Within PBE0-D3(BJ)//ωB97X-D3(BJ), the gas-phase dissociation ZnMe(NCO) → ZnMe + NCO (remark: not checked against measurements) is found to have a bond dissociation energy at 0 K of 4.53 eV.
Within ωB97M-V//ωB97X-D3(BJ), the MoO2Cl2 + AsH3 dissociation channel of the isolated MoO2Cl2(AsH3) molecule (remark: not checked against measurements) is found to have a bond dissociation energy at 0 K of 0.03 eV.
Within ωB97M-V//ωB97X-D3(BJ), the dissociation of C2F5 into CF3CF and F in the gas phase (parent molecule: pentafluoroethyl radical) (remark: not checked against measurements) is found to have a bond dissociation energy at 0 K of 4.72 eV.
the gas-phase dissociation MoCp2Cl → MoCp2 + Cl was studied in PBE0-D3(BJ)//ωB97X-D3(BJ) (remark: not checked against measurements), where its bond dissociation energy at 0 K equals 3.46 eV.
the RhF(CO)2 + CO dissociation channel of the isolated RhF(CO)3 molecule was studied in B2GP-PLYP-D3(BJ)//ωB97X-D3(BJ) (remark: not checked against measurements), where its bond dissociation energy at 0 K equals 1.31 eV.
the dissociation of MnH(CO)2 into Mn(CO)2 and H in the gas phase was studied in CCSD(T)//ωB97X-D3(BJ) (remark: not checked against measurements; a ground state's spin is unsure; spin-contaminated), where its bond dissociation energy at 0 K equals 2.50 eV.
the gas-phase dissociation CF3OCF3 → CF3OCF2 + F (parent molecule: bis(trifluoromethyl) ether) was studied in ωB97M-V//ωB97X-D3(BJ) (remark: not checked against measurements), where its bond dissociation energy at 0 K equals 5.44 eV.
Within ωB97M-V//ωB97X-D3(BJ), the gas-phase dissociation Nb(NH2)3 → Nb(NH2)2 + NH2 (remark: not checked against measurements) is found to have a bond dissociation energy at 0 K of 3.91 eV.
the dissociation of WCl3Br2 into WCl3Br and Br in the gas phase was studied in ωB97M-V//ωB97X-D3(BJ) (remark: not checked against measurements), where its bond dissociation energy at 0 K equals 1.89 eV.
Within B2GP-PLYP-D3(BJ)//ωB97X-D3(BJ), the gas-phase dissociation Hf(EtCp)(NMe2) → Hf(NMe2) + EtCp (remark: not checked against measurements) is found to have a bond dissociation energy at 0 K of 4.23 eV.
Within r2SCAN-D4//ωB97X-D3(BJ), the gas-phase dissociation SnF4(NMe3) → SnF3(NMe3) + F (remark: not checked against measurements) is found to have a bond dissociation energy at 0 K of 4.78 eV.
Within ωB97M-V//ωB97X-D3(BJ), the gas-phase dissociation Hdmae → NMe2 + CH2CH2OH (parent molecule: 2-dimethylaminoethanol) (remark: not checked against measurements) is found to have a bond dissociation energy at 0 K of 3.39 eV.
Within r2SCAN-D4//ωB97X-D3(BJ), the gas-phase dissociation AlCl(OH)2 → AlCl(OH) + OH (remark: not checked against measurements) is found to have a bond dissociation energy at 0 K of 5.25 eV.
Within ωB97M-V//ωB97X-D3(BJ), the gas-phase dissociation Pd(acac) → Pd + acac (acac: acetylacetonato) (remark: not checked against measurements) is found to have a bond dissociation energy at 0 K of 2.38 eV.
Within PBE0-D3(BJ)//ωB97X-D3(BJ), the Ir(O2CH)2 + O2CH dissociation channel of the isolated Ir(O2CH)3 molecule (remark: not checked against measurements) is found to have a bond dissociation energy at 0 K of 3.27 eV.
Within ωB97M-V//ωB97X-D3(BJ), the gas-phase dissociation ZnMe2(OMe2) → ZnMe2 + Me2O (remark: not checked against measurements) is found to have a bond dissociation energy at 0 K of 0.25 eV.
Within PBE0-D3(BJ)//ωB97X-D3(BJ), the gas-phase dissociation TiCp → Ti + Cp (remark: not checked against measurements; a ground state's spin is unsure) is found to have a bond dissociation energy at 0 K of 3.79 eV.
Within PBE0-D3(BJ)//ωB97X-D3(BJ), the gas-phase dissociation SbCl2(SMe) → SbCl(SMe) + Cl (remark: not checked against measurements) is found to have a bond dissociation energy at 0 K of 3.38 eV.
the gas-phase dissociation Si(allyl)H3 → SiH3 + allyl was studied in r2SCAN-D4//ωB97X-D3(BJ) (remark: not checked against measurements), where its bond dissociation energy at 0 K equals 2.67 eV.
the gas-phase dissociation allyl → C2H3 + CH2 (parent molecule: allyl radical) was studied in ωB97M-V//ωB97X-D3(BJ) (remark: not checked against measurements), where its bond dissociation energy at 0 K equals 5.34 eV.
Within PBE0-D3(BJ)//ωB97X-D3(BJ), the gas-phase dissociation AlMe(NMe2) → AlMe + NMe2 (remark: not checked against measurements) is found to have a bond dissociation energy at 0 K of 2.41 eV.
the dissociation of NiCl2(NH3) into NiCl(NH3) and Cl in the gas phase was studied in B2GP-PLYP-D3(BJ)//ωB97X-D3(BJ) (remark: not checked against measurements), where its bond dissociation energy at 0 K equals 2.77 eV.
Within PBE0-D3(BJ)//ωB97X-D3(BJ), the gas-phase dissociation MoCp(allyl) → MoCp + allyl (remark: not checked against measurements; a ground state's spin is unsure) is found to have a bond dissociation energy at 0 K of 3.61 eV.
the dissociation of SnH2F2 into SnHF2 and H in the gas phase was studied in PBE0-D3(BJ)//ωB97X-D3(BJ) (remark: not checked against measurements), where its bond dissociation energy at 0 K equals 2.96 eV.